Computed values

crystal & space group & system & method & remark & result \\
\hline
CuCd2GaS4 & Cm & Sn substituting for Ga, 1 in 4 & DFT-r2SCAN & doubtful & M_tot per cell 0.341 μ_B; largest on-site spin moment 0.059 μ_B \\
Ba2In2O5 & C2/c, no. 15 & neutral V_In defect, 36 atoms/cell & DFT-r2SCAN & - & M_tot per cell 3 μ_B; largest on-site spin moment 0.757 μ_B \\
Mn3Pt12Ga & P4/mmm, no. 123 & - & DFT (LDA) & doubtful & M_tot per cell 12.32 μ_B \\
YInAl6N8 & Pm, no. 6 & neutral V_N defect (site 2 of 8), 32 atoms/cell & optB86b-vdW & doubtful: the moment doesn't fit the electron count, so bands are partly filled on this k-mesh & M_tot per cell 0.588 μ_B; largest on-site spin moment 0.055 μ_B \\
MgCdTe2 & Pmm2, no. 25 & Bi_Te defect (site 6 of 6), Bi doping level: 8.33% & PBE0 & doubtful: differences from other cells or methods may come from unequal k-meshes, smearings or other settings & M_tot per cell 0.998 μ_B; largest on-site spin moment 0.321 μ_B \\
Li2TaBiO6 & R3 & Ti substituting for Ta, 1 in 4 & DFT-r2SCAN & - & M_tot per cell 1 μ_B; largest on-site spin moment 0.231 μ_B \\
CrRh2Ni5 & Pbam, no. 55 & neutral V_Ni defect (site 3 of 3), 32 atoms/cell & r2SCAN+rVV10 & doubtful: the cells may be in different spin or electronic states, so their differences needn't come from the stated change & M_tot per cell 19.5 μ_B \\
Bi3TaO7 & C2221 & neutral Ta vacancy, 44-atom cell & DFT-r2SCAN & - & M_tot per cell 1 μ_B; largest on-site spin moment 0.152 μ_B \\
V3O7 & Pmmn, no. 59 & Cl_O defect (site 1 of 3), 1/28 substitution & r2SCAN+rVV10 & - & M_tot per cell 5 μ_B; largest on-site spin moment 1.336 μ_B \\
UFe8Al4 & I4/mmm, no. 139 & Co_Fe defect (site 2 of 2), Co doping level: 12.5% & BEEF-vdW & doubtful: differences from other cells or methods may come from unequal k-meshes, smearings or other settings & M_tot per cell 10.73 μ_B \\
KNaSn2Cl6 & R3 & neutral Na-on-Sn antisite (3-fold site), 30-atom cell & HSEsol & doubtful & M_tot per cell 0.500 μ_B; largest on-site spin moment 0.164 μ_B \\
Ba2VS4 & P2_1/m, no. 11 & neutral v_Ba defect (11-fold site), 28 atoms/cell & DFT-HSE06 & - & M_tot per cell 2 μ_B; largest on-site spin moment 1.013 μ_B \\
Na2FeGeS4 & I-4, no. 82 & neutral V_Ge defect, 32 atoms/cell & DFT-PBEsol & doubtful: the moment doesn't fit the electron count, so bands are partly filled on this k-mesh & M_tot per cell 18.17 μ_B; largest on-site spin moment 3.126 μ_B \\
CsAsH & C2/m & neutral H vacancy, 54-atom cell & DFT (LDA) & doubtful: the moment doesn't fit the electron count, so bands are partly filled on this k-mesh & M_tot per cell 0.745 μ_B; largest on-site spin moment 0.341 μ_B \\
MgMnHfSe4 & Imma, no. 74 & Bi_Mn defect, 1/4 substitution & MGGAC & doubtful: the moment doesn't fit the electron count, so bands are partly filled on this k-mesh & M_tot per cell 5.346 μ_B; largest on-site spin moment 4.491 μ_B \\
Cs3AgF4 & Immm, no. 71 & neutral V_Cs defect (6-fold site), 32 atoms/cell & DFT-r2SCAN & - & M_tot per cell 1 μ_B; largest on-site spin moment 0.195 μ_B \\
alpha-PbO2-type SnO2 & Pbcn, no. 60 & Mn_Sn defect, Mn doping level: 12.5% & DFT-PBEsol & - & M_tot per cell 3 μ_B; largest on-site spin moment 2.515 μ_B \\
Ag3CuF8 & R-3m, no. 166 & neutral Cu_Ag defect, 24 atoms/cell & DFT-PBEsol & - & M_tot per cell 0.000 μ_B; largest on-site spin moment 0.621 μ_B \\
Ba2SrV2O8 & R-3m, no. 166 & neutral Sr_i defect, 26 atoms/cell & DFT-r2SCAN & - & M_tot per cell 2 μ_B; largest on-site spin moment 0.920 μ_B \\
KCd2F5 & Immm, no. 71 & S_F defect (3-fold site), 1/20 substitution & DFT-PBEsol & - & M_tot per cell 1 μ_B; largest on-site spin moment 0.507 μ_B \\
Sc2Zn2O5 & R3m, no. 160 & Pb_Sc defect (5-fold site), 1/8 substitution & DFT-PBEsol & doubtful & M_tot per cell 0.125 μ_B; largest on-site spin moment 0.022 μ_B \\
Cs2Sr2PAs & P4mm & Si substituting for As, 25% Si & LMBJ & - & M_tot per cell 1 μ_B \\
RbLiCdS2 & I-4m2 & Pd substituting for Li, 1 in 5 & r2SCAN+rVV10 & - & M_tot per cell 1 μ_B \\
IrCo7 & Fm-3m, no. 225 & neutral V_Co defect (next to 12 Co), 32 atoms/cell & DFT-HSE06 & doubtful & M_tot per cell 59.31 μ_B \\